First-principles data

- tetragonal RhMg2 (I4/mmm): r²SCAN D_calc 4.97 g/cm^3, energy above the convex hull of competing phases -28 meV atom⁻¹, atomisation energy per atom 3.38 eV per atom, DOS at the Fermi level 0.30 per eV per atom
- rhombohedral PbRbCl3 (R3c): r2SCAN+rVV10 low-frequency dielectric constant 14.6
- monoclinic Mg2GeS2Cl2 (P21/m): r²SCAN total magnetic moment per atom 0.00 μ_B/atom
- cubic Cu4MgCa (F-43m): r²SCAN D_calc 5.70 g/cm^3, atomisation energy per atom 3.35 eV per atom, DOS at the Fermi level 0.546 per eV per atom
- tetragonal HfSc2Se4 (I4/mmm): PBEsol formation energy per atom -1.54 eV per atom
- orthorhombic AlPSe4 (I222): r2SCAN+rVV10 calculated electronic band gap 1.56 eV
- hexagonal AgI (P63/mmc): r2SCAN+D4 total magnetic moment per atom 0.00 μ_B/atom
- Hf2O2(CO3)F2 (Amm2): HSE06 calculated electronic band gap 6.21 eV
- Sc2MgRe (P4/mmm): r²SCAN volume per atom 20.6 A^3/atom
- orthorhombic La3O6B (Cmc21): r²SCAN d_h 2.0 pC/N, minimum principal strain per unit electric field along the polar axis -0.2 pC/N, maximum shear piezoelectric coefficient 7.5 pC/N, maximum thickness-shear electromechanical coupling coefficient k² 0.7 %
- rhombohedral Ta2ZrC2 (R-3m): PBEsol total magnetic moment per atom 0.00 μ_B/atom
- tetragonal MoTaS (P4/nmm): r²SCAN formation energy per atom -0.56 eV per atom